Simulation summary

formula  space group  system  theory  remark  theoretical photodiode band gap [eV]
Mg2CdO3  P-3m1, #164  -  HSE06, with r2SCAN's spin-orbit correction  -  3.69
Cd4TeS3  P-43m, #215  wavelength: 670, thickness: 2500, diameter: 30, bias: 5, gap: HSE06, bands: semilocal  HSE06, with r2SCAN's spin-orbit correction  -  1.53
defect chalcopyrite HgIn2Te4  -  wavelength: 670, thickness: 2500, diameter: 30, bias: 5, gap: HSE06, bands: semilocal, electron mobility: 350, hole mobility: 50, permittivity: 12.3, shift: 0.4  HSE06, with r2SCAN's spin-orbit correction and a shift set by hand  with an input set by hand  1.44
TlCuThSe3  Cmcm, #63  -  HSE06, with r2SCAN's spin-orbit correction  -  2.41
InTeBr  P21/c, #14  -  HSE06, with r2SCAN's spin-orbit correction  -  2.37
Sr2LaSbO6  P21/c, #14  wavelength: 193, thickness: 1000, diameter: 30, bias: 2, gap: HSE06, bands: hse06  HSE06, with r2SCAN's spin-orbit correction  -  5.59
SrSCl  Cmce, #64  wavelength: 355, thickness: 2000, diameter: 50, bias: 3, gap: HSE06, bands: semilocal  HSE06, with r2SCAN's spin-orbit correction  -  3.02
SnIrSe  P21/c, #14  -  HSE06, with r2SCAN's spin-orbit correction  -  0.91